{"compound": "FeNi2GeO6", "space_group": "R3", "system": "Sb substituting for Ge, 1 in 4", "method": "DFT-PBEsol", "remark": "doubtful", "density of states within about 0.4 eV of the Fermi level [states/eV per atom]": 0.410, "spin polarisation near the Fermi level [%]": -33.68, "net spin moment of the cell [μB]": 22.98, "largest spin moment on one atom [μB]": 3.696}